{"formula": "HCl-modified AlN(0001) (1.0 HCl adsorbed per nm², top Al initially 75% NH₂-capped and 25% NH₃-capped)", "case": "surface unit cell of 1.00 nm²", "xc": "r2SCAN+rVV10", "remark": "a rebuilt layer, which a real surface needn't reach; the polar slab has an unscreened field", "mean net atomic charge (Bader) of added H with 1 N neighbours [e]": 0.38, "average H–N bond length of added H bonded to 1 N [angstrom]": 1.026}
{"formula": "Ru(10-10) slab, initially bare, with F surface coverage of 8.7 atoms per square nanometre", "case": "surface unit cell of 0.92 nm²", "xc": "r2SCAN+rVV10", "remark": "its electronic state is in doubt; r2SCAN+rVV10's magnetism here may be an artefact", "mean net atomic charge (Bader) of added F with 2 Ru neighbours [e]": -0.60, "average F–Ru bond length of added F bonded to 2 Ru [angstrom]": 2.048}
{"formula": "reconstructed (101) surface of α-cristobalite SiO₂ with NH₂, with 0.6 HF per nm² adsorbed", "case": "surface unit cell of 1.63 nm²", "xc": "r2SCAN+rVV10", "remark": "the surface is metastable, as it has a lower form", "mean net atomic charge (Bader) of added H with 1 N neighbours [e]": 0.34, "average H–N bond length of added H bonded to 1 N [angstrom]": 1.013}
{"formula": "adatom–rest-atom Si(111)(2×2) dosed from the pristine state to 2.0 adsorbed HBr per nm²", "case": "surface unit cell of 1.53 nm²", "xc": "r2SCAN+rVV10", "remark": "a rebuilt layer, which a real surface needn't reach", "mean net atomic charge (Bader) of added Br with 1 Si neighbours [e]": -0.69, "average Br–Si bond length of added Br bonded to 1 Si [angstrom]": 2.238}
{"formula": "β-Si₃N₄(0001) with 6.0 OH and 6.0 NH per nm², after adsorbing 2.7 HF per nm²", "case": "surface unit cell of 1.50 nm²", "xc": "r2SCAN+rVV10", "remark": "a rebuilt layer, which a real surface needn't reach; the starting surface has a lower form", "mean net atomic charge (Bader) of added H with 1 N neighbours [e]": 0.39, "average H–N bond length of added H bonded to 1 N [angstrom]": 1.013}
{"formula": "initially bare Cu2O(111), after replacing 2.4 O per nm² by 2 Cl each", "case": "1.24 nm² cell", "xc": "r2SCAN+rVV10", "remark": "a rebuilt layer, which a real surface needn't reach", "mean net atomic charge (Bader) of added Cl with 2 Cu neighbours [e]": -0.52, "average Cl–Cu bond length of added Cl bonded to 2 Cu [angstrom]": 2.195}